| Crystal | Case | Theory | Remark | Areal density of O(film)–Mo(electrode) contacts [per nm²] | Closest O(film)···Mo(electrode) contact [angstrom] | Mean interfacial bond length between film O and electrode Mo [angstrom] | Areal density of Zr(film)–Mo(electrode) contacts [per nm²] | Closest Zr(film)···Mo(electrode) contact [angstrom] | Mean interfacial bond length between film Zr and electrode Mo [angstrom] |
|---|---|---|---|---|---|---|---|---|---|
| MFM capacitor at V = 0 (film: Pca21 ZrO2 (001), both electrodes: Mo (110)) | 8 cation planes thick, bcc Mo strained to fit the film, abrupt single-domain model, polarization counted from cubic fluorite, with 1/2 O removed for each outermost cation at its top interface, polarized away from the top interface, at the interface that the polarization points away from | r2SCAN+rVV10 | not checked against measurements | 8.8 | 2.08 | 2.16 | 26.3 | 2.76 | 3.36 |